DFT results

With r²SCAN + SOC, we obtain for 3R-WSe2 (space group R3m) (remark: The undoped crystal's own electrons and holes change the coefficient by 10 μV/K or more up to 10¹⁸ per cm³ at 900 K, and the second set's often at heavier doping and lower temperature too. Those values hang on the gap, and on giving electrons and holes the same relaxation time. r2SCAN usually makes a gap too narrow. HSE06 gives these bands a gap of 1.36 eV) a undoped carriers of each sign (600 K) of 3.6e+15 per cm³ and a undoped carriers of each sign (900 K) of 2.2e+17 per cm³.
With HSE06 + SOC, we obtain for BaMgBiF (space group P4/nmm) a undoped carriers of each sign (600 K) of 5.6e+15 per cm³ and a undoped carriers of each sign (900 K) of 2e+17 per cm³.
With HSE06 + SOC, we obtain for monoclinic Cu2ZrTe2Se (space group C2/m) a undoped carriers of each sign (300 K) of 1.5e+14 per cm³, a undoped carriers of each sign (600 K) of 1.5e+17 per cm³ and a undoped carriers of each sign (900 K) of 2e+18 per cm³.
Calculations on Bi2Te3 (space group C2/m) with HSE06 + SOC yield a undoped carriers of each sign (300 K) of 5.4e+17 per cm³, a undoped carriers of each sign (600 K) of 8.3e+18 per cm³ and a undoped carriers of each sign (900 K) of 3e+19 per cm³.
With HSE06 + SOC, we obtain for AgIn3P2Te2 (space group P-4m2) a undoped carriers of each sign (300 K) of 1.4e+13 per cm³, a undoped carriers of each sign (600 K) of 2.3e+16 per cm³ and a undoped carriers of each sign (900 K) of 4.1e+17 per cm³.
Calculations on Ca3AsBr3 (space group Pm-3m) with r²SCAN + SOC yield a undoped carriers of each sign (900 K) of 7.1e+14 per cm³.
With HSE06 + SOC, we obtain for rhombohedral Sr3GeN3 (space group R-3) a undoped carriers of each sign (600 K) of 5.7e+16 per cm³ and a undoped carriers of each sign (900 K) of 1.4e+18 per cm³.
With HSE06 + SOC, we obtain for TiS3 (space group P21/m) a undoped carriers of each sign (600 K) of 2.9e+15 per cm³ and a undoped carriers of each sign (900 K) of 1.8e+17 per cm³.